Calculations on vacancy-mediated Cd diffusion in TiC [Fm3̄m, No. 225] (C-site substitutional–vacancy pair, vacancy also on the C site) with DFT (r2SCAN) yield a QB(Cd, TS) from Bader charge analysis of -0.15 e, a magnetic moment of Cd at the transition state of 0 μB, a transition-state relaxation volume of 21.9 Å³, a minimum Cd-C distance at the transition state of 2.29 angstrom and a minimum Cd-Ti distance at the transition state of 2.44 angstrom.
With rev-vdW-DF2, we obtain for CH₃CH₂O on acac-precovered Rh(111) (1.9 acac/nm²) (1.57 nm² cell, acac: acetylacetonate) (remark: this method missed its lab check on clean surfaces) a formation energy relative to CH₄(g), H₂O(g) and H₂(g) of 1.32 eV.
With harmonic transition-state theory on RPBE//rev-vdW-DF2, we obtain for the reaction Ru(cymene)(chd)* → Ru(cyclo[CH2CHCHCHCHCH])(cymene)* + H* on Ru(10-15) precovered with 0.6 cymene per nm² (1.69 nm² cell, chd: 1,3-cyclohexadiene, cymene: p-cymene) (remark: an adsorbate's ring lies on the surface, and has nearly left its metal; it may split as it lands; the barrier may be far too high, as the path may not begin at the reactant's lowest pose; the layer rearranges into a higher form than its reference, and a lower one may exist; the search may have missed a lower arrangement of the layer; may be too fast, as any rise to the separated fragments isn't counted) a base-10 logarithm of the forward reaction rate constant in s⁻¹ at 200 °C of 6.0, a base-10 logarithm of the forward reaction rate constant in s⁻¹ at 300 °C of 7.3 and a base-10 logarithm of the forward reaction rate constant in s⁻¹ at 400 °C of 8.3.
With transition-state theory on r2SCAN+rVV10, we obtain for S/Cu(100) (single adatom) (remark: this method missed its lab check on barriers) a rate constant k_hop(25 °C) per path, easiest direction of 0.00029 s⁻¹, a rate constant k_hop(100 °C) per path, easiest direction of 0.53 s⁻¹, a rate constant k_hop(250 °C) per path, easiest direction of 2800 s⁻¹ and a rate constant k_hop(400 °C) per path, easiest direction of 320000 s⁻¹.
With DFT (r2SCAN), we obtain for an O atom (of a hydroxyl; neighbours Ga at 1.83 Å (which has 4 O), In at 2.16 Å (6 O), In at 2.26 Å (7 O); H at 1.110 Å; 1.11 Å from the defect) at interstitial H (charge +1; as a hydroxyl; nearest metals Ga at 2.4 Å, Ga at 2.5 Å, In at 2.6 Å, In at 2.6 Å and In at 2.7 Å) in amorphous In-Ga oxide (In:Ga = 1:1) (remark: not checked against measurements; a learned potential made the glass; without the cell's charged background, about 0.2 eV higher per unit of positive charge; with the core hole its sign may differ) an initial-state oxygen 1s core-electron binding energy minus its mean value in the film without defects of 0.41 eV and an O 1s BE shift (initial state only, same atom, defective minus pristine) of 0.46 eV.
With PBEsol ΔSCF on HSE06 geometries, we obtain for an O atom (bonded to 1 Si at 1.68 Å and 2 In at 2.11 to 2.29 Å; 2.8 Å from the defect's centre; 0.3 Å into the amorphous SiO2 from the interface) at an O vacancy with added Cl (charge +1; 1.5 Å into the amorphous InGaZnO4 from the interface) in a stack of amorphous SiO₂ film on amorphous InGaZnO₄ (remark: atoms' shifts narrowly missed their lab check; one small model of the interface) a ΔEB(O 1s) relative to the same atom in the defect-free system of 0.64 eV, an O 1s core-level shift in the initial-state approximation, with respect to the same atom in the absence of the defect of 0.80 eV and a final-state contribution to the O 1s core-level shift relative to the same atom without the defect of -0.16 eV.
With TASK, we obtain for an O vacancy near the interface of amorphous Al2O3 on SnO(001) (1.5 Å into the amorphous Al2O3 from interface 2, at a site bonded to 3 Al) (remark: one site in one model; one charge is only metastable; a lower structure may be missing; the same calculation in HSE06 missed its lab check) a (+2/+1) charge transition level above the VBM of SnO of -0.69 eV and a (+2/0) charge transition level above the VBM of SnO of -0.64 eV.
With LAK on r2SCAN geometries, we obtain for a Ga atom (with a share of the trapped electrons; neighbours O at 1.86, 1.87 and 1.92 Å; nearest metal Ga at 2.43 Å; 2.77 Å from the defect) at an O vacancy (charge 0; the missing O was bonded to 3 Ga; nearest metals Ga at 1.4 Å, Ga at 2.2 Å, Ga at 2.8 Å, Zn at 3.3 Å and Ga at 3.3 Å) in a-Ga-Zn-O (cation ratio Ga:Zn = 2:1) (remark: such values missed their lab check; a learned potential made the glass) a quadrupole interaction constant C_Q of the ⁷¹Ga nucleus of -22.2 MHz and an EFG asymmetry parameter η of 0.66.
Calculations on a surface O atom (bonded to 3 Hf; 3.2 Å below the adsorbate-free surface's top heavy atom; one of 2 alike) beside intact adsorbed Hf(NEtMe)4 on F-terminated m-HfO₂(1̄11) (18.3 F nm⁻²) (at a coverage of 0.76/nm²) with r2SCAN on r2SCAN+rVV10 geometries (remark: the surface is metastable, as it has a lower form; a bond of the surface opens) yield a ground-state QTAIM charge of O of -1.27 e and a QTAIM charge of O in the presence of the core hole, including the hole's charge of -0.77 e.
With transition-state theory on rev-vdW-DF2//r2SCAN+rVV10, we obtain for the etch step (*N)2(*NH)SiH + HF(g) → (*N)(*NH)SiHF + *NH (HF breaking the Si-N back bond (to *N)) on (0001) β-Si₃N₄ bearing 6.0 Si-H bonds and 6.0 NH groups per nm² (lateral cell size: 1.50 nm²) (remark: r2SCAN+rVV10 missed its lab check on barriers) a base-10 logarithm of the reaction rate in s⁻¹ per unoccupied site, starting from the gaseous reactant at 1 Torr and 25 °C of -6.6, a base-10 logarithm of the reaction rate in s⁻¹ per unoccupied site, starting from the gaseous reactant at 1 Torr and 250 °C of -2.9, a base-10 logarithm of the reaction rate in s⁻¹ per unoccupied site, starting from the gaseous reactant at 1 Torr and 600 °C of -0.9, a base-10 logarithm of the first-order rate constant in s⁻¹ for reaction of the adsorbed reactant at 25 °C of -4.0, a base-10 logarithm of the first-order rate constant in s⁻¹ for reaction of the adsorbed reactant at 250 °C of 2.8 and a base-10 logarithm of the first-order rate constant in s⁻¹ for reaction of the adsorbed reactant at 600 °C of 6.3.
Calculations on Cl bound to the Ti vacancy in RuTi [Pm3̄m, No. 221] (8 Ru and 5 Ti around Cl, counting Ti vacancy formation relative to pure Ti, Cl supplied by HCl with loss of H₂) with PBEsol on rescaled r2SCAN geometries (remark: not checked against measurements) yield a solution energy without ZPE correction of 5.18 eV and an E_sol incl. r2SCAN ZPE of 5.16 eV.
Calculations on an In atom (bonded to 5 O; to 6 O without the defect; 3.86 Å from the defect) at an O vacancy holding one H (charge -1; as H on metal; the missing O was bonded to 4 In; nearest metals In at 2.1 Å, In at 2.1 Å, In at 2.5 Å, In at 2.6 Å and In at 2.8 Å) in amorphous In-Ga-Zn-O (In:Ga:Zn = 3:1:1) with LAK on r2SCAN geometries (remark: such values missed their lab check, which had only other elements; a learned potential made the glass; it may ionize in a larger cell; metals trap two of the electrons, and in HSE06 such forms are almost never as stable as charge +1; the sign means little, as η is near 1) yield a ¹¹⁵In C_Q of -190 MHz.
Calculations on an ordered monolayer of the thiol C12H23F3S (R-SH → RS* + ½ H2, R = 12,12,12-trifluorododecyl) on bare Ni(111) surface (packing density 4.81 molecules/nm², 1 per supercell) with rev-vdW-DF2 (remark: this kind of calculation missed its lab check) yield a height of the monolayer's topmost atom above that of the uncoated surface, excluding hydrogen atoms of 15.8 angstrom.
Calculations on the Nᵢ–Ge_Al complex in wurtzite AlN (charge state +1, total spin 1/2, point group approx. Cs) with PBEsol on HSE06 geometries yield a total aluminum spin population of 0.08 electrons, a total germanium spin population of 0.00 electrons and a total nitrogen spin population of 0.92 electrons.
Calculations on an N atom (in C8H24N4Ta; bonded to 2 C and Ta; one of 2 alike) of reacted Ta(NMe2)5 (split into C8H24N4Ta (on Ni and Si) and C2H6N (on Ni and Si)) on bare NiSi(010), in the setting Pnma, whose b is the shortest axis (coverage 0.44 per nm²) with r2SCAN on r2SCAN+rVV10 geometries (remark: the thin slab distorts; the surface is metastable, as it has a lower form; other products may be lower) yield a ground-state QTAIM charge of N of -1.25 e and a spread of the N 1s initial-state shifts across like atoms (highest minus lowest) of 0.33 eV.
With RPBE ΔSCF on r2SCAN+rVV10 geometries, we obtain for a Ni atom (bonded to 6 C, and to Si and Co of the surface) of intact adsorbed NiCp2 on clean CoSi₂(111) surface with Si–Co–Si trilayer termination (at a coverage of 0.91/nm²) (remark: its lab check passed, but had no case like this; partly dissociated, with a bond stretched by over 18%; its calibration, in a metal, may not carry over; less sure for a transition metal in a compound) an EB(Ni 2p3/2) (EF = 0, calibrated to one experimental line) of 852.88 eV.